InI₂Br (P1̄) was studied in r2SCAN + spin-orbit coupling, where its valence spin splitting equals 0.00 meV, its valence spin splitting coefficient α equals 0.00 eV Å, its conduction spin splitting equals 0.00 meV and its conduction spin splitting coefficient α equals 0.00 eV Å.

Cs3Bi2P3S12 (P21/c) was studied in r2SCAN + spin-orbit coupling, where its valence spin splitting equals 0.00 meV, its valence spin splitting coefficient α equals 0.00 eV Å, its conduction spin splitting equals 0.00 meV and its conduction spin splitting coefficient α equals 0.00 eV Å.

Within r2SCAN + spin-orbit coupling, RbNaS (P4/nmm) is found to have a valence spin splitting of 0.00 meV, a valence spin splitting coefficient α of 0.00 eV Å, a conduction spin splitting of 0.00 meV and a conduction spin splitting coefficient α of 0.00 eV Å.

Within r2SCAN + spin-orbit coupling, C₆H₁₈B₁₀O₂ (P1̄) is found to have a valence spin splitting of 0.00 meV, a valence spin splitting coefficient α of 0.00 eV Å, a conduction spin splitting of 0.00 meV and a conduction spin splitting coefficient α of 0.00 eV Å.

Sr₆ZnNb₂O₁₂ (C2/m) was studied in r2SCAN + spin-orbit coupling, where its valence spin splitting equals 0.00 meV, its valence spin splitting coefficient α equals 0.00 eV Å, its conduction spin splitting equals 0.00 meV and its conduction spin splitting coefficient α equals 0.00 eV Å.

Within r2SCAN + spin-orbit coupling, CuAsP (P2₁/c) is found to have a valence spin splitting of 0.00 meV, a valence spin splitting coefficient α of 0.00 eV Å, a conduction spin splitting of 0.00 meV and a conduction spin splitting coefficient α of 0.00 eV Å.

Na₂ZnSiS₄ (I4̄) was studied in r2SCAN + spin-orbit coupling, where its valence spin splitting equals 0.00 meV and its conduction spin splitting equals 0.00 meV.

C14H12O4 (P-1) was studied in r2SCAN + spin-orbit coupling, where its valence spin splitting equals 0.00 meV, its valence spin splitting coefficient α equals 0.00 eV Å, its conduction spin splitting equals 0.00 meV and its conduction spin splitting coefficient α equals 0.00 eV Å.

Within r2SCAN + spin-orbit coupling, AuInZrS₃ (Cmcm) is found to have a valence spin splitting of 0.00 meV, a valence spin splitting coefficient α of 0.00 eV Å, a conduction spin splitting of 0.00 meV and a conduction spin splitting coefficient α of 0.00 eV Å.

K₂CeCl₈ (C2/m) was studied in r2SCAN + spin-orbit coupling, where its valence spin splitting equals 0.00 meV, its valence spin splitting coefficient α equals 0.00 eV Å, its conduction spin splitting equals 0.00 meV and its conduction spin splitting coefficient α equals 0.00 eV Å.

Cs₃Pb₂Br₇ (I4/mmm) was studied in r2SCAN + spin-orbit coupling, where its valence spin splitting equals 0.00 meV, its valence spin splitting coefficient α equals 0.00 eV Å, its conduction spin splitting equals 0.00 meV and its conduction spin splitting coefficient α equals 0.00 eV Å.

Within r2SCAN + spin-orbit coupling, Ba₁₂Cl₅F₁₉ (P6̄2m) is found to have a valence spin splitting of 0.00 meV and a conduction spin splitting of 0.00 meV.